{"formula": "PbTi₂O₆", "sg": "Pbcn", "xc": "r2SCAN+rVV10", "bulk modulus B [GPa]": 191}
{"formula": "HfNI (hafnium nitride iodide)", "sg": "R3̄m", "xc": "r2SCAN+rVV10", "bulk modulus B [GPa]": 55}
{"formula": "Tb₃NbO₇", "sg": "Cmcm", "xc": "r2SCAN", "bulk modulus B [GPa]": 154}
{"formula": "NbOBr₂Cl", "sg": "C2", "xc": "r2SCAN+rVV10", "bulk modulus B [GPa]": 17}